Within ωB97M-V/SMD//B3LYP-D4 with no outer waters, the aqueous conversion of [Zn(C2H3N3)(H2O)5]²⁺ (octahedral, singlet, ligand bound by 1 ring N, protonated at ring N) to [Zn(C2H3N3)(H2O)4]²⁺ (trigonal bipyramidal, singlet, ligand bound by 1 ring N, protonated at ring N) (balanced by liquid water; ligand, in any protonation state: 1,2,4-triazole) (remark: not checked against measurements) is found to have a standard-state Gibbs free energy change (25 °C) of 13.0 kJ mol⁻¹.
Within PBE0-D3(BJ)/SMD//B3LYP-D4 with no outer waters, the aqueous conversion of [In(CH2N5)(CH3N5)(OH)(H2O)3]⁺ (octahedral, singlet, ligand bound by 2 ring N, protonated at ring N) to [In(CH3N5)2(OH)2(H2O)]⁺ (trigonal bipyramidal, singlet, ligand bound by 2 ring N, protonated at ring N ×2) (balanced by liquid water; ligand, in any protonation state: 5-aminotetrazolate) (remark: not checked against measurements) is found to have a standard-state Gibbs free energy change (25 °C) of 4.1 kJ mol⁻¹.
the aqueous conversion of [Fe(C6H4O2)(OH)(H2O)3] (distorted octahedral, sextet, ligand bound by 2 phenolic O) to [Fe(C6H5O2)(OH)2(H2O)3] (octahedral, sextet, ligand bound by 1 phenolic O, protonated at phenolic O) (balanced by liquid water; ligand, in any protonation state: catecholate) was studied in LC-ωPBE-D3(BJ)/SMD//B3LYP-D4 with no outer waters (remark: not checked against measurements), where its standard-state Gibbs free energy change (25 °C) equals 22.0 kJ mol⁻¹.
Within PBE0-D3(BJ)/SMD//B3LYP-D4 with no outer waters, the aqueous conversion of [HfF(OH)4(H2O)]⁻ (octahedral, singlet) to [HfF(OH)4(H2O)2]⁻ (pentagonal bipyramidal, singlet) (balanced by liquid water) (remark: not checked against measurements) is found to have a standard-state Gibbs free energy change (25 °C) of 38.1 kJ mol⁻¹.
the aqueous conversion of [Cu(OH)(H2O)5]²⁺ (octahedral, triplet) to [Cu(OH)(H2O)4]²⁺ (square pyramidal, triplet) (balanced by liquid water) was studied in r2SCAN-D4/SMD//B3LYP-D4 with no outer waters (remark: not checked against measurements; a ligand is largely a radical, so the oxidation state is only formal), where its standard-state Gibbs free energy change (25 °C) equals -8.6 kJ mol⁻¹.
the aqueous conversion of [Ti(C5H7O2)(OH)(H2O)3]²⁺ (octahedral, singlet, ligand bound by 2 carbonyl O) to [Ti(C5H7O2)(OH)(H2O)4]²⁺ (pentagonal bipyramidal, singlet, ligand bound by 2 carbonyl O) (balanced by liquid water; ligand, in any protonation state: acetylacetonate) was studied in LC-ωPBE-D3(BJ)/SMD//B3LYP-D4 with no outer waters (remark: not checked against measurements), where its standard-state Gibbs free energy change (25 °C) equals 33.8 kJ mol⁻¹.
the aqueous conversion of [Cu(NO3)(OH)(H2O)3] (square pyramidal, doublet, ligand bound by 1 O) to [Cu(NO3)(OH)(H2O)2] (square planar, doublet, ligand bound by 1 O) (balanced by liquid water; ligand, in any protonation state: nitrate) was studied in r2SCAN-D4/SMD//B3LYP-D4 with no outer waters (remark: not checked against measurements), where its standard-state Gibbs free energy change (25 °C) equals 4.9 kJ mol⁻¹.
Within r2SCAN-D4/SMD//B3LYP-D4 with no outer waters, the aqueous conversion of [MoF(OH)3(H2O)2] (distorted octahedral, triplet) to [MoF(OH)3(H2O)] (trigonal bipyramidal, triplet) (balanced by liquid water) (remark: not checked against measurements) is found to have a standard-state Gibbs free energy change (25 °C) of -4.6 kJ mol⁻¹.
Within ωB97M-V/SMD//B3LYP-D4 with no outer waters, the aqueous conversion of [LaF4(H2O)3]⁻ (distorted pentagonal bipyramidal, singlet) to [LaF4(H2O)2]⁻ (octahedral, singlet) (balanced by liquid water) (remark: not checked against measurements) is found to have a standard-state Gibbs free energy change (25 °C) of -5.4 kJ mol⁻¹.
the aqueous conversion of [NbO(C5H7O2)(OH)2(H2O)] (distorted octahedral, singlet, ligand bound by 2 carbonyl O) to [NbO(C5H7O2)(OH)2] (square pyramidal, singlet, ligand bound by 2 carbonyl O) (balanced by liquid water; ligand, in any protonation state: acetylacetonate) was studied in ωB97M-V/SMD//B3LYP-D4 with no outer waters (remark: not checked against measurements), where its standard-state Gibbs free energy change (25 °C) equals 12.1 kJ mol⁻¹.
Within ωB97M-V/SMD//B3LYP-D4 with no outer waters, the aqueous conversion of [Ta(C2H4NO2)(OH)4] (distorted octahedral, singlet, ligand bound by 1 O on N and 1 carbonyl O, protonated at amide N) to [TaO(C2H4NO2)(OH)2(H2O)] (octahedral, singlet, ligand bound by 1 O on N and 1 carbonyl O, protonated at amide N) (balanced by liquid water; ligand, in any protonation state: acetohydroxamate) (remark: not checked against measurements) is found to have a standard-state Gibbs free energy change (25 °C) of 4.2 kJ mol⁻¹.
Within ωB97M-V/SMD//B3LYP-D4 with no outer waters, the aqueous conversion of [FeCl2(H2O)4] (octahedral, quintet) to [FeCl2(H2O)3] (trigonal bipyramidal, quintet) (balanced by liquid water) (remark: not checked against measurements) is found to have a standard-state Gibbs free energy change (25 °C) of -8.6 kJ mol⁻¹.
Within ωB97M-V/SMD//B3LYP-D4 with no outer waters, the aqueous conversion of [Fe(OH)3(H2O)]⁻ (distorted tetrahedral, quintet) to [Fe(OH)3]⁻ (trigonal planar, quintet) (balanced by liquid water) (remark: not checked against measurements) is found to have a standard-state Gibbs free energy change (25 °C) of -16.9 kJ mol⁻¹.
the aqueous conversion of [YF5(H2O)]²⁻ (octahedral, singlet) to [YF5(H2O)2]²⁻ (pentagonal bipyramidal, singlet) (balanced by liquid water) was studied in ωB97M-V/SMD//B3LYP-D4 with 12 explicit outer waters and a learned potential's vibrations (remark: not checked against measurements; unsure by about 10 kJ/mol), where its standard-state Gibbs free energy change (25 °C) equals 32.0 kJ mol⁻¹.
the aqueous conversion of [Hg(C2H3O2)(H2O)3]⁺ (roughly trigonal bipyramidal, singlet, ligand bound by 2 carboxyl O) to [Hg(C2H3O2)(H2O)5]⁺ (octahedral, singlet, ligand bound by 1 carboxyl O) (balanced by liquid water; ligand, in any protonation state: acetate) was studied in LC-ωPBE-D3(BJ)/SMD//B3LYP-D4 with no outer waters (remark: not checked against measurements), where its standard-state Gibbs free energy change (25 °C) equals 18.4 kJ mol⁻¹.
Within LC-ωPBE-D3(BJ)/SMD//B3LYP-D4 with no outer waters, the aqueous conversion of [Fe(C2H5O7P2)(OH)(H2O)3]⁻ (octahedral, sextet, ligand bound by 2 phosphoryl O, protonated at alcohol O and phosphoryl O) to [Fe(C2H6O7P2)(OH)2(H2O)2]⁻ (octahedral, sextet, ligand bound by 2 phosphoryl O, protonated at alcohol O and phosphoryl O ×2) (balanced by liquid water; ligand, in any protonation state: 1-hydroxyethane-1,1-diphosphonate) (remark: not checked against measurements) is found to have a standard-state Gibbs free energy change (25 °C) of 24.6 kJ mol⁻¹.
Within ωB97M-V/SMD//B3LYP-D4 with 12 explicit outer waters and a learned potential's vibrations, the aqueous conversion of [Hf(C3H2O4)(H2O)6]²⁺ (square antiprismatic, singlet, ligand bound by 2 carboxyl O) to [Hf(C3H3O4)(OH)(H2O)5]²⁺ (dodecahedral, singlet, ligand bound by 2 carboxyl O, protonated at carboxyl O) (balanced by liquid water; ligand, in any protonation state: malonate) (remark: not checked against measurements; unsure by about 10 kJ/mol) is found to have a standard-state Gibbs free energy change (25 °C) of 26.0 kJ mol⁻¹.
the aqueous conversion of [Cu(C3H3O4)(H2O)4]⁺ (square pyramidal, doublet, ligand bound by 1 carboxyl O, protonated at carboxyl O) to [Cu(C3H3O4)(H2O)5]⁺ (octahedral, doublet, ligand bound by 1 carboxyl O, protonated at carboxyl O) (balanced by liquid water; ligand, in any protonation state: malonate) was studied in PBE0-D3(BJ)/SMD//B3LYP-D4 with no outer waters (remark: not checked against measurements), where its standard-state Gibbs free energy change (25 °C) equals 7.2 kJ mol⁻¹.
the [GaCl₂(H₂O)₄]⁺(aq) → [GaCl₂(H₂O)₃]⁺(aq) step (octahedral → TBP, both in the singlet state) (balanced by liquid water) was studied in r2SCAN-D4/SMD//B3LYP-D4 with no outer waters (remark: not checked against measurements), where its standard-state Gibbs free energy change (25 °C) equals 15.9 kJ mol⁻¹.
Within LC-ωPBE-D3(BJ)/SMD//B3LYP-D4 with no outer waters, the aqueous conversion of [CrOF4(H2O)] (distorted octahedral, singlet) to [CrOF4] (square pyramidal, singlet) (balanced by liquid water) (remark: not checked against measurements) is found to have a standard-state Gibbs free energy change (25 °C) of -1.5 kJ mol⁻¹.
the aqueous conversion of [Cd(C2H6O7P2)(H2O)4] (octahedral, singlet, ligand bound by 2 phosphoryl O, protonated at alcohol O and phosphoryl O ×2) to [Cd(C2H6O7P2)(H2O)3] (trigonal bipyramidal, singlet, ligand bound by 2 phosphoryl O, protonated at alcohol O and phosphoryl O ×2) (balanced by liquid water; ligand, in any protonation state: 1-hydroxyethane-1,1-diphosphonate) was studied in r2SCAN-D4/SMD//B3LYP-D4 with no outer waters (remark: not checked against measurements), where its standard-state Gibbs free energy change (25 °C) equals 12.0 kJ mol⁻¹.
Within PBE0-D3(BJ)/SMD//B3LYP-D4 with no outer waters, the aqueous conversion of [Ti(C2H3O3)(OH)3(H2O)] (distorted octahedral, singlet, ligand bound by 1 alcohol OH and 1 carboxyl O, protonated at coordinated alcohol O) to [Ti(C2H2O3)(OH)2(H2O)] (trigonal bipyramidal, singlet, ligand bound by 1 alcohol O and 1 carboxyl O) (balanced by liquid water; ligand, in any protonation state: glycolate) (remark: not checked against measurements) is found to have a standard-state Gibbs free energy change (25 °C) of -2.8 kJ mol⁻¹.
the aqueous conversion of [Al(C2H3O3)(H2O)4]²⁺ (octahedral, singlet, ligand bound by 1 alcohol OH and 1 carboxyl O, protonated at coordinated alcohol O) to [Al(C2H3O3)(H2O)5]²⁺ (octahedral, singlet, ligand bound by 1 carboxyl O, protonated at alcohol O) (balanced by liquid water; ligand, in any protonation state: glycolate) was studied in r2SCAN-D4/SMD//B3LYP-D4 with no outer waters (remark: not checked against measurements), where its standard-state Gibbs free energy change (25 °C) equals 21.3 kJ mol⁻¹.
Within r2SCAN-D4/SMD//B3LYP-D4 with no outer waters, the aqueous conversion of [Ti(NH2O)(OH)3(H2O)] (roughly octahedral, singlet, ligand bound by 1 O on N and 1 amine N) to [Ti(NH2O)(OH)3] (trigonal bipyramidal, singlet, ligand bound by 1 O on N and 1 amine N) (balanced by liquid water; ligand, in any protonation state: hydroxylamine) (remark: not checked against measurements) is found to have a standard-state Gibbs free energy change (25 °C) of -5.8 kJ mol⁻¹.